Computed values

According to r2SCAN+D3(BJ), a lead-on-vanadium substitution in orthorhombic VCl2I (space group Amm2) (1/8 substitution) has a spin polarisation near the Fermi level of 92.16 %, a net μ_spin per cell of 13 μ_B and a highest spin moment of any atom of 1.902 μ_B.
At the rVV10 level, a molybdenum-on-antimony substitution (3-fold site) in monoclinic Sb2AsS2 (space group C2/m) (1/12 substitution) shows a spin polarisation near the Fermi level of 33.91 %, a net μ_spin per cell of 2.987 μ_B and a highest spin moment of any atom of 1.873 μ_B.
At the PBEsol level, a boron-on-carbon substitution (9-fold site) in hexagonal TiCrC (space group P-62m) (1/9 substitution) shows a spin polarisation near the Fermi level of -21.52 %, a net μ_spin per cell of 8.948 μ_B and a highest spin moment of any atom of 0.915 μ_B.
According to r2SCAN, the (110) face of tetragonal Sc4AgCu (space group P4/mmm) (d_slab = 9.1 Å) has a spin polarisation near the Fermi level of -3.62 %.
At the rVV10 level, tetragonal Ca2FeO3Br (space group P4/nmm) (remark: not the ground state; doubtful: differences from other cells or methods may come from unequal k-meshes, smearings or other settings) shows a spin polarisation near the Fermi level of -71.92 %.
According to MS0, a lutetium-on-vanadium substitution in B2 VRu (space group Pm-3m) (x_Lu = 25%) (remark: doubtful) has a spin polarisation near the Fermi level of 54.83 %, a net μ_spin per cell of 1.858 μ_B and a highest spin moment of any atom of 0.852 μ_B.
At the rVV10 level, Heusler NbCo2Al (space group Fm-3m) (remark: doubtful) shows a spin polarisation near the Fermi level of 25.61 %.
At the r2SCAN+D3(BJ) level, a neutral bromine-site vacancy in orthorhombic VBr2I (space group Cmcm) (cell size N_atoms = 32) shows a spin polarisation near the Fermi level of 99.66 %, a net μ_spin per cell of 17 μ_B and a highest spin moment of any atom of 2.123 μ_B.
According to PBEsol, the (001) face of NaCl-type AmP (d_slab = 11.2 Å) has a spin polarisation near the Fermi level of 99.32 % and a highest spin moment of any atom of 5.838 μ_B.
According to r2SCAN, the (001) face of tetragonal Co8Cu (space group I4/mmm) (d_slab = 5.2 Å) (remark: doubtful) has a spin polarisation near the Fermi level of -55.44 %.
According to r2SCAN, the (010) face of orthorhombic PtNi2 (space group Cmcm) (d_slab = 11.0 Å) (remark: doubtful) has a spin polarisation near the Fermi level of -76.87 %.
At the r2SCAN level, Mn substituting for Ta (8-fold site) in Ta3Ru4Al (space group R-3m) (1 in 12) (remark: doubtful) shows a spin polarisation near the Fermi level of 7.63 % and a net μ_spin per cell of 4.392 μ_B.